DFT results

According to r2SCAN, MgBe2Te3 (Cmc21) (temperature: 900, carriers: electrons, doping: 19) has a second-best-axis μ$_{n}$ at 900 K computed with AMSET of 19 cm²/(V s), a relative contribution of polar optical phonons to electron scattering in the pure crystal at 900 K of 84 %, an intrinsic electron–polar-phonon scattering rate at 900 K of 141.9 per ps, an AMSET carrier mobility at an n-type doping level of 10¹⁹ cm⁻³ and T = 900 K of 13 cm²/(V s), an electrical conductivity at an electron concentration of 10¹⁹ cm⁻³ and 900 K (AMSET) of 21 S/cm and an AMSET power factor at 900 K and optimal electron doping along the most favourable axis of 51.9 μW/(cm K²).

At the r2SCAN level, chalcopyrite SnMgP$_{2}$ (temperature: 900, carriers: electrons, doping: 19) shows a second-best-axis μ$_{n}$ at 900 K computed with AMSET of 38 cm²/(V s), a relative contribution of polar optical phonons to electron scattering in the pure crystal at 900 K of 90 %, an intrinsic electron–polar-phonon scattering rate at 900 K of 90.1 per ps, an AMSET carrier mobility at an n-type doping level of 10¹⁹ cm⁻³ and T = 900 K of 29 cm²/(V s), an electrical conductivity at an electron concentration of 10¹⁹ cm⁻³ and 900 K (AMSET) of 47 S/cm and an AMSET power factor at 900 K and optimal electron doping along the most favourable axis of 43.8 μW/(cm K²).

At the r2SCAN level, ScSb$_{3}$Te$_{6}$ (R$\bar{3}$m) (temperature: 900, carriers: electrons, doping: 19) shows a second-best-axis μ$_{n}$ at 900 K computed with AMSET of 15 cm²/(V s), a relative contribution of polar optical phonons to electron scattering in the pure crystal at 900 K of 97 %, an intrinsic electron–polar-phonon scattering rate at 900 K of 185.1 per ps, an AMSET carrier mobility at an n-type doping level of 10¹⁹ cm⁻³ and T = 900 K of 10 cm²/(V s), an electrical conductivity at an electron concentration of 10¹⁹ cm⁻³ and 900 K (AMSET) of 16 S/cm and an AMSET power factor at 900 K and optimal electron doping along the most favourable axis of 24.0 μW/(cm K²).

According to r2SCAN, SnAgLa$_{3}$S$_{7}$ (P6$_{3}$) (temperature: 900, carriers: electrons, doping: 19) has a second-best-axis μ$_{n}$ at 900 K computed with AMSET of 1 cm²/(V s), a relative contribution of polar optical phonons to electron scattering in the pure crystal at 900 K of 91 %, an intrinsic electron–polar-phonon scattering rate at 900 K of 654.0 per ps, an AMSET carrier mobility at an n-type doping level of 10¹⁹ cm⁻³ and T = 900 K of 1 cm²/(V s), an electrical conductivity at an electron concentration of 10¹⁹ cm⁻³ and 900 K (AMSET) of 2 S/cm and an AMSET power factor at 900 K and optimal electron doping along the most favourable axis of 7.3 μW/(cm K²).